GaInSSe [Cm] by PET-MAD-S 1.6+D3(BJ) (machine-learned potential) => Voigt–Reuss–Hill shear modulus 17.35 GPa, E_Hill 44.15 GPa, Poisson's ratio (Hill) 0.272
CoFeNb₈Si₂ [P422] by MACE-MPA-0 (machine-learned potential) => Voigt–Reuss–Hill shear modulus 86.85 GPa, E_Hill 227.7 GPa, highest Γ-point phonon frequency of the simulation cell 363.1 1/cm, ΔE_mix vs. P4/mcc Nb₄FeSi and P4/mcc Nb₄CoSi 1.616 meV atom⁻¹, Poisson's ratio (Hill) 0.310, v_L (polycrystal) 6.364 km s⁻¹
HfTi2N2O [I4mm], (110) surface, 4.3 Å film by SevenNet-0 (machine-learned potential) => surface formation energy 1.17 J/m²
SnSi₅GeC₅ [Cm] by GGA-PBE => average volume per atom 12.9 Å^3/atom
NiPtSi₂ [Pmn2₁] by PET-OMat-S (machine-learned potential) => formation energy -0.55 eV/atom
NbTiHfN₃ [I4mm], neutral nitrogen vacancy (next to 4 Hf, 1 Nb and 1 Ti), 30 atoms per supercell by GGA-PBEsol => electronic density of states near the Fermi level (within about 0.4 eV) 0.383 states/eV per atom
ZrHf₃Se₈ [P3̄m1], chlorine substitutional on selenium (site 3 of 4), 1-in-24 replacement by PBE+D3(BJ) (remark: doubtful) => total spin moment m_s of the cell 0.433 μB, maximum atom-resolved spin moment 0.080 μB
ReMoS₄ [Pmma], two-dimensional (2D) nanosheet, layer count 2 by PBE+D3(BJ) => electron work function 4.39 eV
MgZn4O5 [Cm], neutral O vacancy (site 3 of 5), 30-atom cell by r²SCAN => calculated largest energy gap near the Fermi level 2.477 eV, calculated occupied-unoccupied gap 2.477 eV; vs lab value: Zn0.8Mg0.2O (alloy, wurtzite, P63mc): optical gap = 3.75 eV (film, 300 K, nominal composition, Mg fraction 0.1725 by EDX, Tauc plot of absorption)
SnMn₃ [P6₃/mmc] by GGA-PBEsol => average volume per atom 13.2 Å^3/atom
Cd₃MgO₄ [P3m1] by AM05 => formation energy -1.39 eV/atom
Nb₂Ta₂C₃ [R3m], neutral niobium vacancy (6-fold site), 28-atom supercell, referenced to the pure elements by GGA-PBE => formation enthalpy 4.91 eV